Simulation summary

Q: What does DFT-PBE give for neutral Li on the Nb site (LiNb) in Li₂TaNbO₆ (R3) (40-atom supercell) (remark: doubtful: the run may have ended in a false, metastable or unconverged electronic or spin state)?
A: The theoretical widest gap near the Fermi level is 3.852 eV and the theoretical gap between filled and empty levels is 0.017 eV.

Task: estimate the SevenNet-0 (machine-learned potential) result for SrBaPbF₆ (P3m1).
Answer: volume 18.5 Å³/atom